DFT results

r²SCAN+rVV10 with HSE06 band edges gives a VS$_4$(11$\bar{1}$)/BaAgSb(11$\bar{2}$0) junction a valence offset (film less substrate) of -0.943 eV and a conduction offset (film less substrate) of 0.261 eV.
r²SCAN gives Au$_5$Pd$_6$As (Cmmm) a formation energy of -0.19 eV per atom.
r²SCAN+rVV10 predicts that Na(100) deposited on CuCrO$_2$(1$\bar{1}$02) (remark: this method failed a lab check: work of separation) has a work of separation of 0.722 J/m².
r²SCAN+rVV10 gives NaO(10$\bar{1}$0) deposited on monoclinic Ga$_2$O$_3$(100) a work of separation of 1.31 J/m², a shortest distance across of 2.01 Å and an interface dipole of -2.06 eV.